First-principles data

- Co$_3$N (P6$_3$22), (11-20) in-plane biaxial strain of -2.25%: HISS (remark: doubtful: the cell isn't fully relaxed) calculated E$_g$ 0.00 eV
- BaTiPb$_2$O$_6$ (P4mm): hybrid DFT (HSE06) calculated E$_g$ 1.40 eV
- MgIn$_2$HfO$_6$ (R3), -4.5% strain along [11-20], no Poisson relaxation: hybrid DFT (HSE06) calculated E$_g$ 4.46 eV
- In5PAsSb3 (Imm2), at 1 GPa: HISS+SOC calculated E$_g$ 0.57 eV